* Zr_Al defect near the interface between amorphous ZrO₂ and the amorphous Al₂O₃ beneath it, z = 1.0 Å into a-Al₂O₃ (z = 0 at interface 1), bonding neighbors: 5 O: DFT (r2SCAN) (remark: one site in one model; shallow levels aren't counted) equilibrium charge state for E_F = E_VBM of a-ZrO₂ 1 e, defect charge state with the Fermi level at the conduction band edge of amorphous ZrO₂ -1 e